Computed values

| formula | symmetry | system | method | result |
|---|---|---|---|---|
| Ag7Ni2Sn3 | P3m1 | - | GGA-PBEsol | enthalpy of formation 0.2 eV atom⁻¹ |
| rhombohedral HfLa$_2$CaO$_6$ | R-3 | - | vdW-DF-cx | V/N 15 Å^3/atom |
| orthorhombic VCaO$_3$ | Pnma | at 4 GPa | r2SCAN meta-GGA | V/N 11 Å^3/atom |
| orthorhombic GaIn$_3$P$_2$As$_2$ | Amm2 | - | OFR2 | computed electronic band gap 0.2 eV |
| Ti2TaMn3 | P4/mmm | - | GGA-PBEsol | V/N 13 Å^3/atom |
| TlGaSTe | P3m1 | +3% biaxial strain in the (0001) plane | rev-vdW-DF2 | electronic DOS in a window of about ±0.2 eV centered on the Fermi energy 0.104 states/eV per atom; strain energy 8.642 meV atom⁻¹; mean in-plane stress σ$_∥$ (positive = tensile) 1.579 GPa |
| orthorhombic GaW$_2$Ta | Ama2 | - | GGA-PBEsol | electronic DOS in a window of about ±0.2 eV centered on the Fermi energy 0.438 states/eV per atom |
| Ti3Rh6Fe2Ir | C2/m | - | PBEsol+DMFT | computed electronic band gap 0.0 eV |